{"compound": "a-InGaZnO (In:Ga:Zn = 4:1:1)", "system": "In atom (bonded to 5 O and 1 H; to 6 O without the defect; 2.01 Å from the defect) at an O vacancy holding one H (charge +1; as H on metal; the missing O was bonded to 4 In; nearest metals In at 2.1 Å, In at 2.3 Å, In at 2.5 Å, In at 2.6 Å and Ga at 3.3 Å)", "method": "HSE06 on r2SCAN geometries", "remark": "such values missed their lab check, which had only other elements; a learned potential made the glass; the sign means little, as η is near 1", "¹¹⁵In quadrupole coupling C_Q (eQV_zz/h) [MHz]": -188}
{"compound": "alpha-alumina", "space_group": "R-3c, no. 167", "system": "Ce substituting for Al (Ce_Al), in the q = +1 charge state", "method": "r2SCAN + T-matrix", "remark": "not checked against measurements; the defect's scattering is probably a little low; a charged defect's resonance can depend on the cell's size", "lowest phonon scattering resonance frequency (sharp or broad) from phase-shift analysis [THz]": 3.0}
{"compound": "(2×1)-reconstructed Si(100) carrying one H on every dimer atom and 2.5 adsorbed HF/nm²", "system": "reaction HF(g) → HF(surface, split or whole), lateral cell area of 1.18 nm²", "method": "RPBE//r2SCAN+rVV10", "remark": "r2SCAN+rVV10 missed its lab check on metals; a rebuilt layer, which a real surface needn't reach", "mean energy of reaction for building up this coverage from zero [eV]": -0.96, "mean energy of reaction for raising the coverage from 1.7 per nm² to this value [eV]": -1.09}
{"compound": "migration of atomic boron into the Ir(211) stepped surface", "system": "1.4 B atoms/nm², from the lowest-energy site within 2.15 Å below the surface to the lowest-energy site at a depth of 2.15–4.3 Å", "method": "rev-vdW-DF2", "remark": "not checked against measurements", "effective barrier for the overall process, ZPE not included [eV]": 2.48, "ΔZPE‡ [eV]": -0.02, "pre-exp. factor (300 °C) [s⁻¹]": 7e+12}
{"compound": "individual Cr atom on the (100) surface of Fe", "method": "transition-state theory on r2SCAN+rVV10 with RPBE's prefactor", "remark": "this method missed its lab check on barriers; functionals disagree on its spin; the prefactor is assumed, and may be tenfold off", "k_ex per path, adatom ↔ surface atom (T = 25 °C) [s⁻¹]": 0.0021, "k_ex per path, adatom ↔ surface atom (T = 100 °C) [s⁻¹]": 2.2, "k_ex per path, adatom ↔ surface atom (T = 250 °C) [s⁻¹]": 5700, "k_ex per path, adatom ↔ surface atom (T = 400 °C) [s⁻¹]": 450000}
{"compound": "rutile GeO2 (P42/mnm) with F on 1.04% of the O sites (7.5×10²⁰ cm⁻³)", "system": "periodic array of neutral dopants, at the undoped r2SCAN lattice, no spin-orbit coupling", "method": "TASK on r2SCAN geometries", "remark": "the same calculation in HSE06 missed its lab check", "calculated doping-induced change in the separation of the host-like conduction and valence band edges [eV]": -0.045}
{"compound": "a-InGaZnO (In:Ga:Zn = 1:1:4)", "system": "Zn atom (bonded to 4 O; 3.88 Å from the defect) at an O vacancy (charge +2; the missing O was bonded to 1 In and 2 Zn; nearest metals Zn at 1.9 Å, Zn at 2.2 Å, Zn at 2.6 Å, In at 3.0 Å and In at 3.4 Å)", "method": "LAK on r2SCAN geometries", "remark": "such values missed their lab check; a learned potential made the glass", "nuclear quadrupole coupling constant C_Q of ⁶⁷Zn [MHz]": -15.5}
{"compound": "otherwise clean InN(10-10) surface", "system": "reaction SiH3* + H* → SiH2* + H2(g) (elimination from an adsorbed fragment; the group's H leaves with the other site's H) at two bonded surface atoms (In-H and N-SiH3), 1.61 nm² slab cell", "method": "r2SCAN+rVV10", "remark": "not checked against measurements", "energy change of reaction, final state = separated products [eV]": 2.17, "energy change of reaction up to the adsorbed products [eV]": 1.97, "energy required to desorb the gaseous product [eV]": 0.20}
{"compound": "fluorinated monoclinic HfO2(-111), with 18.3 F per nm²", "system": "reaction Hf(CH3COO)* + F* + CH3COOH(g) → Hf(CH3COO)2* + HF(g) at a top Hf atom (originally bonded to 6 F; already out on the surface, 6.3 Å from its lattice site), in a rebuilt form of the surface, 1.31 nm² cell", "method": "r2SCAN+rVV10", "remark": "not checked against measurements; the surface has many rebuilt forms, and lower ones may exist; the surface is metastable, as it has a lower form", "reaction energy of the ligand uptake step [eV]": -0.53}
{"compound": "zinc-blende GaAs", "space_group": "F-43m", "system": "Ga on As's site next to a vacancy of As, net spin 0 μB at charge +1 and 1 μB at charge 0, in a metastable form at charge 0", "method": "HISS + one-dimensional multiphonon theory with HSE06 coupling", "remark": "from an extrapolated curve; other routes probably dominate; such values missed their lab check badly, and real capture can be far faster", "direct multiphonon-emission cross section for conduction-band electron capture at 300 K, q = +1 [cm²]": 3.2e-15}
{"compound": "P substituting for Si at the coincidence interface of B20 CoSi(001) with N-terminated TiN(111)", "system": "one solute atom per 1.15 nm², matched at 6:15 surface cells, rotated by 0°, TiN strained by 1.5% and -2.4%", "method": "r2SCAN", "remark": "not checked against measurements; an idealized interface, with no sites tried inside the TiN; r2SCAN probably overstates its magnetism; may not be fully relaxed; the host has moments that may be an artifact; the interface was relaxed in a higher electronic state", "solute segregation energy to the energetically preferred site from a substitutional site in bulk CoSi (negative if bound) [eV]": -0.54}
{"compound": "a-InGaZnO (In:Ga:Zn = 3:1:2)", "system": "Zn atom (bonded to 4 O; 3.67 Å from the defect) at an O vacancy holding one H (charge -1; as H on metal; the missing O was bonded to 3 In; nearest metals In at 1.9 Å, In at 2.2 Å, In at 2.2 Å, Zn at 3.5 Å and Zn at 3.5 Å)", "method": "LAK on r2SCAN geometries", "remark": "such values missed their lab check; a learned potential made the glass; it may ionize in a larger cell; metals trap two of the electrons, and in HSE06 such forms are almost never as stable as charge +1; includes a lasting rearrangement of the glass", "nuclear quadrupole coupling constant C_Q of ⁶⁷Zn [MHz]": -17.6}